DFT results

With ωB97M-V//r2SCAN+rVV10, we obtain for methoxo(methyl)bis(methylcyclopentadienyl)hafnium adsorbed on a full inhibitor layer of trimethoxy(propyl)silane (bound by Si(nPr)(OMe)3 + H* → SiC5H13O2* + CH4O; 2.8 per nm²), less one molecule per cell, on amorphous SiO2 surface with an OH density of 4.1 nm⁻² (1.45 nm² cell) (remark: not checked against measurements; one patch of a glass that a learned potential made; the slab has a lower form) an adsorption energy of the intact molecule, negative when bound of -1.03 eV.
Calculations on the etch step (*Ge)SiF3 → *GeF + SiF2(g) (SiF2 leaving; once the site has reacted with 2 F2) on F-terminated Si0.5Ge0.5(100)-(2×1) surface with one F per dimer atom (at a site where one Si atom starts bonded to F at 1.56, F at 1.59, F at 1.59, Ge at 2.36 Å, 1.22 nm² cell) with r2SCAN+rVV10 (remark: one random arrangement of the alloy; other bonds change too) yield a new germanium–fluorine bond length in the product of 1.75 Å.
Calculations on the oxidative addition reaction RhCl(CO)2 + NH3 → RhH(NH2)Cl(CO)2 in the gas phase with CCSD(T)//ωB97X-D3(BJ) (remark: the same calculation in ωB97M-V missed its lab check on transition metals' reaction enthalpies) yield a reaction enthalpy ΔHr (298 K) of 25.5 kJ mol⁻¹.
With r²SCAN, we obtain for a chlorine interstitial in cubic O3Y2 (remark: the guest may have taken a host atom's site) a closest chlorine–yttrium distance, charge state +1 of 2.53 Å.
With B3LYP-D4/C-PCM with no outer waters, we obtain for aqueous [Ru(HO2)(H2O)5]²⁺ (octahedral, doublet, ligand bound by 1 O, protonated at O; ligand, in any protonation state: peroxide) a length of the O–H bond to the most positive H atom of 0.974 Å, a vibrational ZPE of 381.4 kJ mol⁻¹ and a number of atoms directly bonded to the ruthenium atom of 6.
Calculations on an O atom (neighbours Ga at 1.85 Å (which has 4 O), Zn at 1.97 Å (4 O), Ga at 2.09 Å (5 O), Zn at 2.11 Å (6 O); 2.4 Å from the defect) at interstitial H (charge 0; as H on metal; nearest metals Zn at 1.7 Å, Ga at 2.2 Å, Zn at 2.8 Å, Ga at 2.8 Å and Ga at 3.0 Å) in InGaZnO4 with an amorphous structure with r²SCAN (remark: a learned potential made the glass; this form is never the stable one in HSE06) yield an integrated s spin density within the atom's PAW sphere of 0.003 electrons and an atomic p spin population (PAW sphere) of 0.055 electrons.
With HISS, we obtain for a tin dopant on a gallium site complexed with a gallium-site vacancy in wurtzite GaN (net spin 1 μB at charge -1 and 0 μB at charge -2) (remark: this method missed its lab check) a (−/2−) defect level above the top of the valence band of 2.36 eV and a (−/2−) defect level below the bottom of the conduction band of 1.70 eV.
With r²SCAN, we obtain for an O atom (bonded to 2 In and 1 Ga; 3.37 Å from the defect) at an O vacancy (charge +2; the missing O was bonded to 1 In and 2 Ga; nearest metals In at 1.8 Å, Ga at 1.9 Å, Ga at 2.2 Å, Ga at 3.5 Å and Zn at 3.7 Å) in a-InGaZnO (In:Ga:Zn = 1:2:1) (remark: such values missed their lab check; a learned potential made the glass; includes a lasting rearrangement of the glass) a C_Q(¹⁷O) of 4.95 MHz and an EFG asymmetry parameter η of 0.72.
With HSE06, we obtain for F occupying the oxygen site in amorphous 3:2:1 In-Ga-Zn oxide (at an O site originally bonded to Ga at 1.87 Å, Zn at 2.04 Å, Zn at 2.09 Å, In at 2.10 Å) (remark: a learned potential made the glass; not checked against measurements; one site in one model) an O vacancy filling energy relative to ½F2 (q = 0 empty, q = +1 filled, EF at the CBM, negative if exothermic) of -4.43 eV and an O vacancy filling energy relative to ½F2 (q = +2 empty, q = +1 filled, EF at the CBM, negative if exothermic) of -4.38 eV.
With B2GP-PLYP-D3(BJ)//ωB97X-D3(BJ), we obtain for O-atom loss on electron ionization of gaseous ReO2F3 (products: ReOF3⁺ + O + 2 e⁻) (remark: not checked against measurements) a thermochemical threshold at 0 K of 15.57 eV.
With HSE06, we obtain for a cobalt dopant on a hafnium site in monoclinic HfO2 [P2_1/c, no. 14] (charge 0, spin 5/2, about C1 symmetry) (remark: a lower, rearranged state exists) a total spin population on the Co atoms of 3.20 electrons, a total spin population on the Hf atoms of -0.01 electrons and a total spin population on the O atoms of 1.80 electrons.
Calculations on polar orthorhombic (Pca21) Hf0.5Zr0.5O2 with C on 6.25% of the cation sites (stress-free, one quasi-random Hf15Zr15C2O64 cell, uniform polarization reversal through the tetragonal structure) with HSE06 on r2SCAN+rVV10 geometries (remark: the tetragonal structure is distorted) yield a computed band gap (at the transition state) of 5.5 eV.